First-principles data

Calculations on Ag2Cu2In3Sn (Pmm2) with PET-OMat-S (machine-learned potential) yield a lowest optical phonon at the zone centre (negative if imaginary) of 23.74 cm⁻¹.
Calculations on hexagonal GaN (P-6m2) with rev-vdW-DF2 yield a lowest optical phonon at the zone centre (negative if imaginary) of -83.54 cm⁻¹.
Calculations on orthorhombic BaGaAlTe4 (I222) with MACE-MPA-0 (machine-learned potential) yield a lowest optical phonon at the zone centre (negative if imaginary) of 32.07 cm⁻¹.
Calculations on orthorhombic ordered Ge0.5Si0.5O2 (Cmmm) (+1% biaxial strain in the (001) plane) with PBEsol yield a lowest optical phonon at the zone centre (negative if imaginary) of 184.8 cm⁻¹, a mean electronic relative permittivity of 3.910 and a long-wavelength refractive index (mean over directions) of 1.978.
With MACE-MPA-0+D3(BJ) (machine-learned potential), we obtain for monoclinic La2Si2O7 (P2_1/m) a lowest optical phonon at the zone centre (negative if imaginary) of 55.55 cm⁻¹.
Calculations on a sheet of TlI (+1% biaxial strain in its plane) with r2SCAN yield a lowest optical phonon at the zone centre (negative if imaginary) of 20.25 cm⁻¹.
Calculations on trigonal GeSi5 (P3m1) (at 1 GPa) with Tersoff (force field) yield a lowest optical phonon at the zone centre (negative if imaginary) of 116.4 cm⁻¹.
With PBE, we obtain for double perovskite Sr2AlSbO6 (+0.75% uniaxial strain along [110]) a lowest optical phonon at the zone centre (negative if imaginary) of -95.59 cm⁻¹, a mean electronic relative permittivity of 4.010 and a long-wavelength refractive index (mean over directions) of 2.002.
Calculations on orthorhombic ordered Hf0.5Zr0.5GeO4 (C222) with SevenNet-0 (machine-learned potential) yield a lowest optical phonon at the zone centre (negative if imaginary) of 66.29 cm⁻¹.
Calculations on tetragonal ThSbTe (P4/nmm) with PBEsol yield a lowest optical phonon at the zone centre (negative if imaginary) of 52.51 cm⁻¹.
With MACE-MPA-0 (machine-learned potential), we obtain for hexagonal Li6MgO4 (P6_3mc) a lowest optical phonon at the zone centre (negative if imaginary) of -162.4 cm⁻¹.
Calculations on rhombohedral Sb2Te3 (R-3m) (+1.5% uniaxial strain along [11-20]) with PET-OMat-S+D3(BJ) (machine-learned potential) yield a lowest optical phonon at the zone centre (negative if imaginary) of 50.16 cm⁻¹.
Calculations on beta-Sn3N4 (P63/m) with PET-MAD-S 1.6 (machine-learned potential) yield a lowest optical phonon at the zone centre (negative if imaginary) of 43.25 cm⁻¹.
With PET-OMat-S (machine-learned potential), we obtain for TaW7N8 (Fmm2) a lowest optical phonon at the zone centre (negative if imaginary) of 82.62 cm⁻¹.
With r2SCAN, we obtain for hexagonal CrSi2 (-2.25% biaxial strain in the (0001) plane, other dimensions held) a lowest optical phonon at the zone centre (negative if imaginary) of 216.0 cm⁻¹.
Calculations on tetragonal ordered Hf0.5Zr0.5S2 (P-4m2) with PBE yield a lowest optical phonon at the zone centre (negative if imaginary) of -69.66 cm⁻¹.
With PET-OMat-S+D3(BJ) (machine-learned potential), we obtain for B2NP (Amm2) a lowest optical phonon at the zone centre (negative if imaginary) of -95.37 cm⁻¹.
Calculations on hexagonal ZrCo3B2 (P6/mmm) (+2% uniaxial strain along [11-20], other dimensions held) with PBEsol yield a lowest optical phonon at the zone centre (negative if imaginary) of 147.9 cm⁻¹.
With GFN1-xTB (tight binding), we obtain for orthorhombic Al3PAs2 (Imm2) a lowest optical phonon at the zone centre (negative if imaginary) of 67.99 cm⁻¹.
Calculations on rhombohedral WSTe (R3m) (+1% biaxial strain in the (0001) plane, other dimensions held) with PBE+D3(BJ) yield a lowest optical phonon at the zone centre (negative if imaginary) of 152.2 cm⁻¹, a mean electronic relative permittivity of 14.88 and a long-wavelength refractive index (mean over directions) of 3.857.
Calculations on trigonal Sc2Ge2O5 (P-3m1) with rVV10 yield a lowest optical phonon at the zone centre (negative if imaginary) of -149.8 cm⁻¹.
Calculations on orthorhombic HfTaNb2C4 (Cmmm) with MACE-MPA-0 (machine-learned potential) yield a lowest optical phonon at the zone centre (negative if imaginary) of 105.8 cm⁻¹.
With PET-MAD-S 1.6 (machine-learned potential), we obtain for In2GaB3N6 (Cm) a lowest optical phonon at the zone centre (negative if imaginary) of 95.13 cm⁻¹.
With MACE-MPA-0 (machine-learned potential), we obtain for trigonal InGaAlSb3 (P3m1) (+3.6% uniaxial strain along [11-20]) a lowest optical phonon at the zone centre (negative if imaginary) of 38.00 cm⁻¹.
With PET-OMat-S (machine-learned potential), we obtain for theta-CuGa2 (+1.5% biaxial strain in the (001) plane) a lowest optical phonon at the zone centre (negative if imaginary) of 54.88 cm⁻¹.
Calculations on orthorhombic ordered HgS0.4Se0.4Te0.2 (Imm2) with Stillinger-Weber (force field) yield a lowest optical phonon at the zone centre (negative if imaginary) of 37.83 cm⁻¹.
Calculations on cubic Cr3Pb (Pm-3n) with MACE-MPA-0 (machine-learned potential) yield a lowest optical phonon at the zone centre (negative if imaginary) of 52.53 cm⁻¹.
Calculations on Na2SO4-V with PBEsol yield a lowest optical phonon at the zone centre (negative if imaginary) of 78.64 cm⁻¹, a mean electronic relative permittivity of 2.270 and a long-wavelength refractive index (mean over directions) of 1.507. As measured, it has a refractive index of 1.477 (thenardite, at 589 nm).
Calculations on 4H-ZnS (-1.6% biaxial strain in the (0001) plane) with PET-OMat-S+D3(BJ) (machine-learned potential) yield a lowest optical phonon at the zone centre (negative if imaginary) of 54.74 cm⁻¹.
Calculations on Y2TaNbO8 (C2) with SevenNet-l3i5 (machine-learned potential) yield a lowest optical phonon at the zone centre (negative if imaginary) of 111.3 cm⁻¹.
With LDA, we obtain for cubic Ga4PN3 (P-43m) a lowest optical phonon at the zone centre (negative if imaginary) of 154.2 cm⁻¹.
Calculations on A15 V3Si (Pm-3n) with r2SCAN yield a lowest optical phonon at the zone centre (negative if imaginary) of 84.10 cm⁻¹.